{"compound": "VNbO4", "space_group": "P2/c", "system": "(001) surface, 10.0 Å film", "method": "HSE06", "net spin moment [Bohr magnetons per atom]": 0.33}
{"compound": "VCr₂Mn(110) surface", "space_group": "#216", "system": "4.0 Å thick layer", "method": "r2SCAN", "remark": "doubtful", "net spin moment [Bohr magnetons per atom]": 0.10}
{"compound": "potassium manganese trichloride (KMnCl₃)", "space_group": "#127", "system": "(100) surface, 3.4 Å thick layer", "method": "HSE06", "remark": "not the ground state", "net spin moment [Bohr magnetons per atom]": 1.00}
{"compound": "Mn₃Sn", "system": "(101̄0) surface slab, thickness of about 9 Å, with substitution of the outermost Sn by Pb", "method": "HSEsol", "net spin moment [Bohr magnetons per atom]": 2.74}
{"compound": "Sr₃PdSn₃Bi₂", "system": "(101̄0) surface slab, around 14 Å in thickness, indices relative to the ordered structure's axes, outermost Sr exchanged for Eu", "method": "HSE06", "net spin moment [Bohr magnetons per atom]": 0.79}
{"compound": "ScTa4Fe5", "space_group": "P4/mmm", "system": "(110) surface, 8.6 Å film", "method": "HSE06", "net spin moment [Bohr magnetons per atom]": 0.50}
{"compound": "Fe2PtPdNi2", "space_group": "P4/mmm", "method": "PBEsol+SOC", "net spin moment [Bohr magnetons per atom]": 1.24}
{"compound": "MgTbNi(110) surface", "space_group": "#63", "system": "10.4 Å thick layer", "method": "PBEsol", "net spin moment [Bohr magnetons per atom]": 2.03}
{"compound": "La₃Co₃Bi(0001) surface", "space_group": "#176", "system": "6.3 Å thick layer", "method": "r2SCAN", "net spin moment [Bohr magnetons per atom]": 0.05}
{"compound": "Cs₂IrCl₄I₂", "space_group": "#139", "method": "PBEsol", "net spin moment [Bohr magnetons per atom]": 0.04}
{"compound": "TaFeGe(101̄0) surface", "space_group": "#189", "system": "5.4 Å thick layer", "method": "r2SCAN", "net spin moment [Bohr magnetons per atom]": 0.79}
{"compound": "CrCoTe₂Br₂", "space_group": "#2", "method": "LDA+U", "net spin moment [Bohr magnetons per atom]": 0.84}